{"formula": "Rb₃Fe₂Se₄", "sg": "No. 62", "xc": "r2SCAN+rVV10", "formation energy from the elements [eV per atom]": -1.02}
{"formula": "Ni5Zn4Ga", "sg": "P4/mmm", "xc": "r²SCAN", "formation energy from the elements [eV per atom]": -0.28}
{"formula": "CsRb₂AgS₂", "sg": "No. 58", "xc": "r2SCAN+rVV10", "formation energy from the elements [eV per atom]": -1.04}
{"formula": "AcPa₉O₂₀", "sg": "No. 2", "xc": "r²SCAN", "formation energy from the elements [eV per atom]": -3.86}
{"formula": "KErIn₂Br₆", "sg": "No. 146", "xc": "r2SCAN+rVV10", "formation energy from the elements [eV per atom]": -1.52}
{"formula": "C4H4N4O2", "sg": "Pccn", "xc": "r2SCAN+rVV10", "formation energy from the elements [eV per atom]": -0.11}
{"formula": "Y₄SbTeSe₂", "sg": "No. 10", "xc": "r2SCAN+rVV10", "formation energy from the elements [eV per atom]": -1.77}
{"formula": "Na₂AgRhF₈", "sg": "No. 65", "xc": "r²SCAN", "formation energy from the elements [eV per atom]": -2.10}
{"formula": "C₆H₁₀INO₂", "sg": "No. 2", "xc": "r2SCAN+rVV10", "formation energy from the elements [eV per atom]": -0.32}
{"formula": "Rb₂Np₂O₇", "sg": "No. 74", "xc": "r2SCAN+U", "formation energy from the elements [eV per atom]": -2.80, "measured": "Rb2Np2O7 (phase not stated): formation enthalpy -2.7456 eV/atom (298.15 K)"}
{"formula": "Zr₃RuGa₃Ge₂", "sg": "No. 189", "xc": "r²SCAN", "formation energy from the elements [eV per atom]": -0.64}
{"formula": "Ba₂Zn₃Sn₄Ge", "sg": "No. 115", "xc": "r²SCAN", "formation energy from the elements [eV per atom]": -0.42}